{"formula": "InGaAsP", "sg": "No. 115", "xc": "hybrid DFT (HSE06)", "remark": "without LO-TO splitting", "ω_max(Γ) [1/cm]": 352}
{"formula": "CaTiB4", "sg": "P6/mmm", "xc": "DFT-PBEsol", "B0 [GPa]": 181}
{"formula": "L12 TiAl3", "sg": "No. 221", "case": "under +4.5% shear between [110] and [001]", "xc": "DFT (r2SCAN)", "lowest zone-centre optic mode frequency (negative when imaginary) [1/cm]": 263.9}
{"formula": "W2AlNi", "sg": "No. 25", "xc": "DFT (r2SCAN)", "computed band gap [eV]": 0.00}
{"formula": "FrKI2", "sg": "No. 166", "xc": "DFT-PBEsol", "static relative permittivity": 5.8}
{"formula": "AgTl4AlSe8", "sg": "No. 111", "xc": "DFT (r2SCAN)", "remark": "without LO-TO splitting", "ω_max(Γ) [1/cm]": 356}
{"formula": "Sr6ZrSe8", "sg": "No. 225", "xc": "DFT-PBEsol", "ΔHf [eV per atom]": -1.91}
{"formula": "Ti2AlC", "sg": "No. 166", "xc": "hybrid DFT (HSE06)", "remark": "without LO-TO splitting", "ω_max(Γ) [1/cm]": 673}
{"formula": "YWF6", "sg": "Fm-3m", "xc": "DFT-PBEsol", "B0 [GPa]": 93}
{"formula": "TiPt2S3Se3", "sg": "No. 8", "xc": "r2SCAN+D3(BJ)", "ΔHf [eV per atom]": -0.76}
{"formula": "Mn4Pd3Ni", "sg": "No. 123", "xc": "DFT-PBEsol", "volume per atom [Å3/atom]": 13.8}
{"formula": "Cd2Be2S3Se", "sg": "No. 160", "xc": "DFT (r2SCAN)", "remark": "without LO-TO splitting", "ω_max(Γ) [1/cm]": 614}
{"formula": "BeZnGe2As4", "sg": "I-4", "case": "-1% uniaxial strain along [110]", "xc": "MN12-SX", "computed band gap [eV]": 0.95}
{"formula": "Pb3Si5", "sg": "No. 160", "xc": "SCAN", "density of states within about 0.2 eV of the Fermi energy [states/eV per atom]": 0.058}
{"formula": "Eu2Bi3", "sg": "Immm", "xc": "LDA (VWN)", "net magnetization [Bohr magnetons per atom]": 2.73}
{"formula": "BeHgS2", "sg": "No. 115", "xc": "DD-RSH-CAM", "computed band gap [eV]": 2.31}
{"formula": "Ba2CaAu", "sg": "No. 38", "xc": "DFT (r2SCAN)", "mass density [g cm⁻³]": 4.757, "mean nearest-neighbour distance [Å]": 3.242, "unit cell dimension a [Å]": 4.239, "lattice parameter b [Å]": 5.155, "cell parameter along the c axis [Å]": 16.35, "mean distance between the calcium site and the 2 closest atoms [Å]": 3.080}
{"formula": "LaYPd4Al2", "sg": "P-6m2", "xc": "DFT (r2SCAN)", "ΔHf [eV per atom]": -0.94}
{"formula": "HfTiSi", "sg": "No. 129", "xc": "DFT-PBEsol", "electron-phonon resistivity at 300 K [μΩ·cm]": 33.7}
{"formula": "HfTiPd2W2", "sg": "No. 44", "case": "under uniaxial strain of +2.25% in the [010] direction, other dimensions fixed", "xc": "DFT (r2SCAN)", "lowest zone-centre optic mode frequency (negative when imaginary) [1/cm]": -33.11}
{"formula": "ScWN3", "sg": "Ama2", "case": "on the lattice of YWN3", "xc": "DD-RSH-CAM", "computed band gap [eV]": 2.26}
{"formula": "L12 CrPd3", "sg": "No. 221", "case": "under uniaxial strain of -1% in the [001] direction", "xc": "DFT (r2SCAN)", "net magnetization [Bohr magnetons per atom]": 0.00}
{"formula": "Fe2CuAl3", "sg": "No. 123", "xc": "DFT (LDA)", "net magnetization [Bohr magnetons per atom]": 0.04}
{"formula": "BaLa2YRu", "sg": "No. 123", "xc": "DFT (r2SCAN)", "density of states within about 0.2 eV of the Fermi energy [states/eV per atom]": 0.963, "direction-averaged ωp [eV]": 2.777, "intraband plasma energy for polarisation parallel to the basal plane [eV]": 2.792, "free-carrier plasma energy in the c direction [eV]": 2.748, "bulk resistivity × MFP, directional mean [10⁻¹⁶ Ω m²]": 22.80, "basal-plane resistivity scaling figure of merit (ρ0λ) [10⁻¹⁶ Ω m²]": 23.22}